Calculations on polar o-Hf0.5Zr0.5O2 with 6.25% of the cations replaced by Al and 1.56% of the O sites left vacant as compensation ((111) film, 0% biaxial strain, Hf15Zr15Al2O63 SQS cell, single domain, axis 1 = long axis, axis 3 ∥ P (fluorite reference)) with GGA-PBEsol (remark: not checked against measurements) yield an elastic stiffness C11 of 315 GPa, an elastic stiffness C22 of 375 GPa, an elastic stiffness C33 of 379 GPa, an elastic stiffness C23 of 128 GPa, an elastic stiffness C13 of 97 GPa and an elastic stiffness C12 of 126 GPa.